DFT results

AlBP2 [#187] was studied in PBE+D3(BJ), where its B_0 equals 55 GPa.
Within SevenNet-l3i5 (machine-learned potential), Ba2PbSnO6 [#123] is found to have a B_0 of 120 GPa.
Within DFT (PBEsol), ScTaC2 [#74] is found to have a B_0 of 254 GPa.
Within GFN1-xTB (tight binding), Ga3ScO6 [#148] is found to have a B_0 of 128 GPa.
Within PET-MAD-S 1.6 (machine-learned potential), TaNb5N6 [#8] is found to have a B_0 of 291 GPa.
Within MACE-MPA-0 (machine-learned potential), MgCo3O4 [#156] (remark: not the ground state) is found to have a B_0 of 140 GPa.
Li6BiAsO8 [#3] was studied in SevenNet-l3i5 (machine-learned potential), where its B_0 equals 83 GPa.
Within DFT (PBEsol), ScAgSTe [#25] is found to have a B_0 of 54 GPa.
face-centered cubic ruthenium metal was studied in BLYP, where its B_0 equals 265 GPa. As measured, Ru (P63/mmc) has a bulk modulus of 320.8 GPa (300 K).
Within GFN1-xTB (tight binding), face-centered cubic titanium is found to have a B_0 of 155 GPa. Experimentally, Ti (phase not stated) has a bulk modulus of 109 GPa (120 K).
TiTa5C6 [#164] was studied in PET-OMat-S (machine-learned potential), where its B_0 equals 304 GPa.
TiMoRu2Si2 [#26] was studied in SevenNet-0 (machine-learned potential), where its B_0 equals 197 GPa.